{"compound": "clean Cu(111) surface", "system": "full inhibitor layer of 1,2,4-triazole (bound by triazole → C2H2N3* + ½ H2), in-plane cell area 1.48 nm², areal density of 5.4 molecules/nm²", "method": "r2SCAN+rVV10", "mean N-Cu bond length to the surface [Å]": 2.02, "mean Q_Bader of a molecule's largest adsorbed fragment [e]": -0.59, "dipole moment change per cell with respect to the uninhibited surface (positive end outward = positive) [e Å]": -0.80}